formula & case & theory & remark & result \\
\hline
am-InGaZnO$_{4}$ & O atom (bonded to 4 Zn; 3.02 Å from the defect) at an O vacancy (charge 0; the missing O was bonded to 3 In and 1 Zn; nearest metals In at 1.5 Å, In at 2.0 Å, In at 2.4 Å, Zn at 2.5 Å and Zn at 3.1 Å) & LAK on r²SCAN geometries & such values missed their lab check; a learned potential made the glass & quadrupole coupling C_Q of ¹⁷O 3.08 MHz \\
reaction 7 AlH3(N(CH3)3)(g) + Ta(CH3)3Cl2(g) → Al3Ta(s) + 3 AlH2(CH3)(g) + AlHCl2(g) + 7 N(CH3)3(g) + 7 H2(g) & - & r²SCAN+rVV10//rev-vdW-DF2 & this method missed its lab check, putting depositions too far uphill & electronic reaction energy 1.55 eV; reaction free energy with each gas at 1 bar (200 °C) -5.29 eV; reaction free energy with each gas at 1 bar (300 °C) -6.59 eV; reaction free energy with each gas at 1 bar (400 °C) -7.89 eV \\
HfO2/SiO2 on Si(001) (model 2) & O atom (bonded to 2 Si at 1.63 Å with an angle of 151°; 0.2 Å into the Si from the Si/SiO2 interface at the channel's lower face) in a stack & HSE06 ΔSCF & atoms' shifts narrowly missed their lab check; one small model of the interface; includes this model's interface dipole & core-level O 1s binding-energy shift (relative to the mean line inside the amorphous SiO2 on the channel's upper face) -1.44 eV \\
B–F bond cleavage in adsorbed BF on Ir(211), leaving B* and F* & - & optB88-vdW//rev-vdW-DF2 & the same calculation in rev-vdW-DF2 missed its lab check; the barrier may be too low, as DFT didn't follow the whole path & activation barrier from the adsorbed reactant 1.68 eV \\
a-MoO$_{3}$ with 4.1 OH/nm² (Mo native oxide model) & reaction MoCl5 → MoCl4* + Cl*, surface cell area 1.46 nm² & optB88-vdW//r²SCAN+rVV10 & r2SCAN+rVV10 missed its lab check on barriers; from a constrained structure, not a true saddle; one patch of a glass that a learned potential made & activation barrier (from the adsorbed state) 0.32 eV; transition-state energy (relative to the separated reactants) -0.88 eV \\
hydroxylated ($\bar{1}$11) face of monoclinic-phase HfO$_{2}$ bearing 2.3 terminal and 2.3 bridging OH groups per square nanometer & surface O atom (bonded to Hf, and to Ta of the adsorbate; 0.2 Å above the adsorbate-free surface's top heavy atom) beside the adsorbed product of the step O-H* + TaCl5 → O-TaCl4* + HCl, adsorbed at a surface density of 0.76 × 10¹⁴ per cm² & HSE06 ΔSCF on r²SCAN+rVV10 geometries & its lab check passed, but had no case like this; the product may have lower forms & core-level O 1s binding energy (from the vacuum level of the adsorbate-free surface, calibrated to one measured line) 535.60 eV; core-level O 1s binding-energy shift (relative to the substrate's own line) 0.40 eV \\
Ru(0001), with a quarter layer of O in hcp hollows (2×2) & N atom (bonded to 2 C and Mo, and to Ru of the surface; one of 2 alike) of intact adsorbed Mo(NMe2)4, coverage 0.99 per nm² & r²SCAN ΔSCF on r²SCAN+rVV10 geometries & not checked against measurements; partly dissociated, with a bond stretched by over 18% & core-level N 1s binding-energy shift (relative to N bonded to 2 C and Mo in gaseous Mo(NMe2)4, after adding the adsorbate-free surface's work function) -0.07 eV; initial-state part of the N 1s shift (relative to N bonded to 2 C and Mo in gaseous Mo(NMe2)4, after adding the adsorbate-free surface's work function) 2.22 eV; final-state (screening) part of the N 1s shift (relative to N bonded to 2 C and Mo in gaseous Mo(NMe2)4, after adding the adsorbate-free surface's work function) -2.29 eV \\
surface step NH$_{3}$* + Cl* → NH$_{2}$* + HCl* on an Mo(110) slab carrying 8.9 preadsorbed Cl atoms per nm² & supercell area of 1.12 nm² & rev-vdW-DF2 & this method missed its lab check on clean surfaces' barriers; the barrier may be too high, as the path starts above the reactants' lowest state; the layer rearranges into a higher form than its reference, and a lower one may exist; it binds differently on the clean surface; the clean surface's value is doubtful & energy of the transition state less that on the clean surface, both relative to the gas 1.63 eV \\